First-principles data

Q: What does DFT (PBEsol) give for As₃Ga₃In₂N₂ (Imm2)?
A: The bulk elastic modulus is 87 GPa.

Q: What does r2SCAN meta-GGA give for rock-salt HfN (Fm3̄m) ((111) biaxial strain, ε_∥ = +2%, ε_⊥ = 0)?
A: The room-temperature resistivity is 20 μΩ·cm.
In the lab, unstrained HfN (cubic, Fm-3m) shows a resistivity of 33 μΩ cm (298 K).

Task: estimate the SevenNet-0 (machine-learned potential) result for BaGa₂Ni₂ (I4/mmm).
Answer: lowest q = 0 optical phonon frequency ν_opt (minus sign if imaginary) 73.94 1/cm

Task: estimate the DFT (PBEsol) result for ordered Cs₀.₅Rb₀.₅AuTeSe₂ (C2) (remark: doubtful).
Answer: mean high-frequency relative permittivity 10.31 and static refractive index n(0) averaged over directions 3.212